Calculated properties

When a Cl_O center in cubic yttrium oxide (charge -1, spin 1, about C1 symmetry, nucleus: Y with 6 O at 2.27 to 2.33 Å, 3.62 Å from the atom with the most spin) is calculated with r²SCAN on HSE06 geometries (remark: hardly checked against measurements for such a metal; the orbital term is left out, and may be large; the isotropic part lacks core polarization), the isotropic HFCC of ⁸⁹Y is -10.6 MHz and the Y-89 axial HFCC b (A∥ = a_iso + 2b) is -0.70 MHz. When the Y_Hf–F_O complex in baddeleyite-type hafnium oxide (charge -1, spin 1/2, on the O site with 3 Hf at a mean 2.08 Å, about C1 symmetry, nucleus: Y with 6 O at 2.15 to 2.33 Å and 1 F at 2.24 Å, part of the defect, 4.22 Å from the atom with the most spin) is calculated with r²SCAN on HSE06 geometries (remark: hardly checked against measurements for such a metal; the isotropic part lacks core polarization), the isotropic HFCC of ⁸⁹Y is 0.08 MHz and the Y-89 axial HFCC b (A∥ = a_iso + 2b) is 0.03 MHz.